Task: estimate the PBEsol result for Ti3Ir2Cu2Al (Pmm2).
Answer: near-Fermi-level density of states (DOS, window half-width ≈ 0.2 eV) 0.744 states/eV per atom

Q: What does r2SCAN give for orthorhombic PdO$_2$F (No. 20) ((010) in-plane biaxial strain of -1.5%)?
A: The near-Fermi-level density of states (DOS, window half-width ≈ 0.2 eV) is 0.454 states/eV per atom, the ΔE vs. the undeformed cell is 2.540 meV per atom and the mean in-plane stress (negative in compression) is -2.517 GPa.

Task: estimate the MS1 result for K2NiF4-type Sr$_2$RuO$_4$ (at 10 gigapascals).
Answer: near-Fermi-level density of states (DOS, window half-width ≈ 0.2 eV) 0.454 states/eV per atom

Task: estimate the r2SCAN result for cubic Ru$_7$Ni (No. 225) (remark: doubtful).
Answer: near-Fermi-level density of states (DOS, window half-width ≈ 0.2 eV) 0.955 states/eV per atom

Q: What does mBEEF give for tetragonal V$_5$MnSi$_2$ (No. 115) (ε_[001] = -0.75%, uniaxial)?
A: The near-Fermi-level density of states (DOS, window half-width ≈ 0.2 eV) is 0.634 states/eV per atom.

Task: estimate the PBEsol result for monoclinic Nb$_2$V$_2$B$_3$ (No. 12) (using the Nb$_2$V$_2$C$_3$ cell parameters).
Answer: near-Fermi-level density of states (DOS, window half-width ≈ 0.2 eV) 0.399 states/eV per atom

Task: estimate the MS-PBEl result for TiRuAl3 (P3m1).
Answer: near-Fermi-level density of states (DOS, window half-width ≈ 0.2 eV) 0.440 states/eV per atom

Task: estimate the r2SCAN+SOC result for tetragonal NpS$_2$ (No. 129).
Answer: near-Fermi-level density of states (DOS, window half-width ≈ 0.2 eV) 1.049 states/eV per atom, highest spin moment of any atom 3.494 Bohr magnetons and magnitude of the largest atomic orbital magnetic moment 1.438 Bohr magnetons

Task: estimate the r2SCAN result for Co2Ag3Al2 (C2/m).
Answer: near-Fermi-level density of states (DOS, window half-width ≈ 0.2 eV) 0.538 states/eV per atom

Q: What does BEEF-vdW give for trigonal Nb$_4$W$_2$Ta$_3$ (No. 164) (remark: doubtful)?
A: The near-Fermi-level density of states (DOS, window half-width ≈ 0.2 eV) is 1.078 states/eV per atom.

Task: estimate the HSE06 result for rhombohedral AlB$_4$NSb$_4$ (No. 160) (at 5 gigapascals).
Answer: near-Fermi-level density of states (DOS, window half-width ≈ 0.2 eV) 0.139 states/eV per atom

Q: What does OFR2 give for trigonal TiW$_3$C$_2$N$_2$ (No. 156)?
A: The near-Fermi-level density of states (DOS, window half-width ≈ 0.2 eV) is 0.315 states/eV per atom, the spin polarisation near the Fermi level is -13.19 % and the highest spin moment of any atom is 0.497 Bohr magnetons.

Task: estimate the rSCAN result for tetragonal BaAl$_2$SnO$_6$ (No. 123).
Answer: near-Fermi-level density of states (DOS, window half-width ≈ 0.2 eV) 0.135 states/eV per atom

Q: What does PBEsol give for orthorhombic Nb$_4$Au (No. 69)?
A: The near-Fermi-level density of states (DOS, window half-width ≈ 0.2 eV) is 0.873 states/eV per atom.

Q: What does HSE06 give for tetragonal InPb$_2$ (No. 139)?
A: The near-Fermi-level density of states (DOS, window half-width ≈ 0.2 eV) is 0.391 states/eV per atom.

Q: What does PBEsol give for cubic TaZrAl$_4$ (No. 216)?
A: The near-Fermi-level density of states (DOS, window half-width ≈ 0.2 eV) is 0.437 states/eV per atom.